{"formula": "gaseous Mg(EtCp)(NH2)", "case": "name: amido(ethylcyclopentadienyl)magnesium", "xc": "binary-encounter-Bethe (BEB) theory on Hartree-Fock orbitals with an ωB97M-V threshold", "remark": "not checked against measurements", "electron energy at the ionization cross section maximum [eV]": 72}
{"formula": "gaseous GeH3(NCO)", "case": "name: (isocyanato)germane", "xc": "binary-encounter-Bethe (BEB) theory on G0W0 levels//ωB97X-D3(BJ)", "remark": "not checked against measurements", "electron energy at the ionization cross section maximum [eV]": 78}
{"formula": "gaseous SrF2", "case": "name: strontium difluoride", "xc": "binary-encounter-Bethe (BEB) theory on G0W0 levels//ωB97X-D3(BJ)", "remark": "not checked against measurements", "electron energy at the ionization cross section maximum [eV]": 90}
{"formula": "gaseous PH2(SiH3)", "case": "name: (silyl)phosphine", "xc": "binary-encounter-Bethe (BEB) theory on G0W0 levels//ωB97X-D3(BJ)", "remark": "not checked against measurements", "electron energy at the ionization cross section maximum [eV]": 58}
{"formula": "gaseous ZnF2", "case": "name: zinc difluoride", "xc": "binary-encounter-Bethe (BEB) theory on G0W0 levels//ωB97X-D3(BJ)", "remark": "not checked against measurements", "electron energy at the ionization cross section maximum [eV]": 126}
{"formula": "gaseous GaI3", "case": "name: gallium triiodide", "xc": "binary-encounter-Bethe (BEB) theory on G0W0 levels//ωB97X-D3(BJ)", "remark": "not checked against measurements", "electron energy at the ionization cross section maximum [eV]": 55}
{"formula": "gaseous GeMe", "case": "name: methylgermanium", "xc": "binary-encounter-Bethe (BEB) theory on G0W0 levels//ωB97X-D3(BJ)", "remark": "not checked against measurements", "electron energy at the ionization cross section maximum [eV]": 55}
{"formula": "gaseous InCl2(iPr-amd)", "case": "name: dichloro(N,N'-diisopropylacetamidinato)indium", "xc": "binary-encounter-Bethe (BEB) theory on Hartree-Fock orbitals with an ωB97M-V threshold", "remark": "not checked against measurements", "electron energy at the ionization cross section maximum [eV]": 78}
{"formula": "gaseous SnHMe2", "case": "name: hydridodimethyltin", "xc": "binary-encounter-Bethe (BEB) theory on G0W0 levels//ωB97X-D3(BJ)", "remark": "not checked against measurements", "electron energy at the ionization cross section maximum [eV]": 61}
{"formula": "gaseous Al(nPr)Cl", "case": "name: chloro(propyl)aluminium", "xc": "binary-encounter-Bethe (BEB) theory on G0W0 levels//ωB97X-D3(BJ)", "remark": "not checked against measurements", "electron energy at the ionization cross section maximum [eV]": 66}
{"formula": "gaseous Et2O", "case": "name: diethyl ether", "xc": "binary-encounter-Bethe (BEB) theory on G0W0 levels//ωB97X-D3(BJ)", "remark": "not checked against measurements", "electron energy at the ionization cross section maximum [eV]": 78}
{"formula": "gaseous BH2(NiPr2)", "case": "name: (diisopropylamino)borane", "xc": "binary-encounter-Bethe (BEB) theory on G0W0 levels//ωB97X-D3(BJ)", "remark": "not checked against measurements", "electron energy at the ionization cross section maximum [eV]": 73}